Q: What does PBEsol give for Sb substituting for Si (Sb_Si) in niobium nickel silicide NbNi₉Si₂ (P4/mmm) (1 in 8)?
A: The density of states within about 0.4 eV of the Fermi energy is 0.553 states/eV per atom.

Q: What does HSE06 give for the Pd-Ni-Ag compound Pd₆NiAg (P4/mmm)?
A: The density of states within about 0.4 eV of the Fermi energy is 0.462 states/eV per atom, the spin polarization around the Fermi energy is -51.54 % and the largest single-site spin moment (m_max) is 1.457 Bohr magnetons.

Q: What does r2SCAN give for Ga substituting for Sn in Pd2AgSn2 (P-3m1) (1 in 12)?
A: The density of states within about 0.4 eV of the Fermi energy is 0.298 states/eV per atom.

Task: estimate the LDA result for the platinum arsenide PtAs (P3̄m1).
Answer: density of states within about 0.4 eV of the Fermi energy 0.404 states/eV per atom

Task: estimate the PBEsol result for the La-Ir-Pt compound LaIr₃Pt₂ (P6/mmm).
Answer: density of states within about 0.4 eV of the Fermi energy 0.827 states/eV per atom

Task: estimate the PBEsol+SOC result for the Cu-Co-Al compound CuCo₃Al₂ (P4/mmm).
Answer: density of states within about 0.4 eV of the Fermi energy 0.929 states/eV per atom, largest single-site spin moment (m_max) 0.476 Bohr magnetons and largest magnitude of the atomic orbital moment μL 0.023 Bohr magnetons

Q: What does v2-sregTM give for Bi substituting for Re (Bi_Re) (site 1 of 2) in Mo1 Re1 S2 Te2 (P3m1) (1 in 6)?
A: The density of states within about 0.4 eV of the Fermi energy is 0.417 states/eV per atom.

Q: What does r2SCAN give for a neutral La vacancy (V_La) (14-fold site) in lanthanum iridium phosphide La₃Ir₄P₄ (Immm) (33-atom cell)?
A: The density of states within about 0.4 eV of the Fermi energy is 0.398 states/eV per atom.

Task: estimate the PBEsol result for Co substituting for Nb in WC-type NbN (P-6m2) (1 in 18).
Answer: density of states within about 0.4 eV of the Fermi energy 0.210 states/eV per atom

Task: estimate the LDA result for Fe substituting for Rh in NbRhNi4 (F-43m) (1 in 4).
Answer: density of states within about 0.4 eV of the Fermi energy 1.182 states/eV per atom, spin polarization around the Fermi energy -18.39 %, total spin moment per cell 5.091 Bohr magnetons and largest single-site spin moment (m_max) 2.794 Bohr magnetons

Task: estimate the r2SCAN result for Pb substituting for Fe (Pb_Fe) (site 1 of 3) in Fe-Ga compound FeGa (R3̄m) (1 in 13).
Answer: density of states within about 0.4 eV of the Fermi energy 0.494 states/eV per atom, spin polarization around the Fermi energy -38.20 %, total spin moment per cell 28.51 Bohr magnetons and largest single-site spin moment (m_max) 2.614 Bohr magnetons

Q: What does r2SCAN give for Ga substituting for Si in V6RhSi (Pm-3) (1 in 4)?
A: The density of states within about 0.4 eV of the Fermi energy is 1.040 states/eV per atom.

Q: What does r2SCAN+SOC give for the Rh-Pt compound Rh₅Pt₇ (C2/m)?
A: The density of states within about 0.4 eV of the Fermi energy is 1.479 states/eV per atom.

Task: estimate the HSE06 result for Ca substituting for La (Ca_La) in lanthanum rhodium platinum silicide La₂RhPt₃Si₄ (C222) (1 in 6).
Answer: density of states within about 0.4 eV of the Fermi energy 0.372 states/eV per atom

Task: estimate the optB88-vdW result for Si substituting for Ge (Si_Ge) in titanium ruthenium germanide TiRuGe (Pnma) (1 in 8).
Answer: density of states within about 0.4 eV of the Fermi energy 0.591 states/eV per atom

Q: What does mBEEF give for Rh substituting for Fe in Ba3NbFe2O9 (P-3m1) (1 in 4)?
A: The density of states within about 0.4 eV of the Fermi energy is 0.163 states/eV per atom, the spin polarization around the Fermi energy is -18.36 %, the total spin moment per cell is 14.6 Bohr magnetons and the largest single-site spin moment (m_max) is 3.992 Bohr magnetons.

Task: estimate the rSCAN result for Mo1 Ru1 Si3 V1 Zr3 (Pm).
Answer: density of states within about 0.4 eV of the Fermi energy 0.523 states/eV per atom, spin polarization around the Fermi energy -26.39 % and largest single-site spin moment (m_max) 1.822 Bohr magnetons

Q: What does MS-B86bl give for neutral Se on the Co site (Se_Co) in manganese cobalt selenide MnCo₃Se₄ (P4̄3m) (32-atom cell)?
A: The density of states within about 0.4 eV of the Fermi energy is 0.705 states/eV per atom, the spin polarization around the Fermi energy is 6.51 %, the total spin moment per cell is 41.04 Bohr magnetons and the largest single-site spin moment (m_max) is 3.943 Bohr magnetons.

Task: estimate the r2SCAN result for a neutral Ta vacancy (V_Ta) in titanium tantalum germanide Ti₄TaGe₃ (I4/mcm) (32-atom cell).
Answer: density of states within about 0.4 eV of the Fermi energy 0.782 states/eV per atom

Task: estimate the PBEsol result for the Au-Cu-Al compound AuCuAl (Ama2) (remark: doubtful).
Answer: density of states within about 0.4 eV of the Fermi energy 0.256 states/eV per atom

Q: What does HSE06 give for the Y-Pd-In compound Y₂Pd₆In (P3̄m1)?
A: The density of states within about 0.4 eV of the Fermi energy is 0.289 states/eV per atom.

Task: estimate the mBEEF result for the magnesium rhodium silicide MgRh₆Si₄ (P6̄m2).
Answer: density of states within about 0.4 eV of the Fermi energy 0.364 states/eV per atom

Task: estimate the vdW-DF2 result for a neutral Si vacancy (V_Si) (6-fold site) in yttrium gold silicide Y₂Au₂Si₃ (P2₁/m) (28-atom cell).
Answer: density of states within about 0.4 eV of the Fermi energy 0.315 states/eV per atom

Q: What does r2SCAN give for As substituting for Sb (As_Sb) in Bi1 La1 Sb1 Y1 (R3m) (1 in 7)?
A: The density of states within about 0.4 eV of the Fermi energy is 0.134 states/eV per atom.

Q: What does r2SCAN+rVV10 give for Mo substituting for Mn in L12 MnNi3 (Pm-3m) (1 in 8)?
A: The density of states within about 0.4 eV of the Fermi energy is 0.632 states/eV per atom, the spin polarization around the Fermi energy is -16.59 %, the total spin moment per cell is 39.57 Bohr magnetons and the largest single-site spin moment (m_max) is 3.680 Bohr magnetons.

Q: What does HISS give for As1 Cd1 Ge1 P1 Sn1 (P1)?
A: The density of states within about 0.4 eV of the Fermi energy is 0.027 states/eV per atom.

Q: What does PBEsol+SOC give for Pb substituting for Fe (Pb_Fe) (4-fold site) in magnetite (iron(II,III) oxide) (Fd3̄m) (16.7% Pb)?
A: The density of states within about 0.4 eV of the Fermi energy is 0.777 states/eV per atom, the total spin moment per cell is 22.12 Bohr magnetons, the largest single-site spin moment (m_max) is 3.839 Bohr magnetons and the largest magnitude of the atomic orbital moment μL is 0.064 Bohr magnetons.

Task: estimate the HSE06 result for C4 N1 Nb5 (R3̄m).
Answer: density of states within about 0.4 eV of the Fermi energy 0.317 states/eV per atom

Task: estimate the r2SCAN result for neutral H at an interstitial site (Hᵢ) in magnesium lanthanum palladium silicide MgLaPdSi₂ (I4̄m2) (25-atom cell).
Answer: density of states within about 0.4 eV of the Fermi energy 0.236 states/eV per atom

Q: What does PBEsol give for Zn substituting for Fe (Zn_Fe) (next to 6 Al and 2 Ga) in Fe-Ga-Al compound Fe₄GaAl₃ (Pmmm) (12.5% Zn)?
A: The density of states within about 0.4 eV of the Fermi energy is 0.963 states/eV per atom, the spin polarization around the Fermi energy is -35.40 %, the total spin moment per cell is 2.719 Bohr magnetons and the largest single-site spin moment (m_max) is 0.738 Bohr magnetons.

Task: estimate the AM05 result for a neutral Hf vacancy (V_Hf) in barium hafnium molybdenum oxide Ba₂HfMoO₆ (Fm3̄m) (40-atom cell).
Answer: density of states within about 0.4 eV of the Fermi energy 0.228 states/eV per atom, spin polarization around the Fermi energy -2.54 %, total spin moment per cell 0.580 Bohr magnetons and largest single-site spin moment (m_max) 0.272 Bohr magnetons

Q: What does PBEsol give for As2 Ni4 P2 Pd1 Rh3 (I4mm)?
A: The density of states within about 0.4 eV of the Fermi energy is 0.360 states/eV per atom, the Voigt–Reuss–Hill shear modulus is 69.25 GPa, the Young's modulus (Voigt–Reuss–Hill average) is 188.0 GPa, the highest Γ-point phonon frequency of the simulation cell is 437.3 cm⁻¹, the mixing enthalpy with respect to P4mm Rh₂Ni₂AsP and P4mm Pd₂Ni₂AsP is 0.299 meV atom⁻¹ and the VRH Poisson's ratio is 0.357.